a bilayer of PtSSe (S-Pt-Se from the bottom) on PtSSe (Se-Pt-S from the bottom) in AcB BcA stacking, sites lettered from the bottom, anions in capitals by HSE06-D3(BJ) on r²SCAN+rVV10 geometries (remark: not checked against measurements; sensitive to the layer spacing, which this method didn't relax) → energy relative to AcB CaB stacking 196.16 meV per unit cell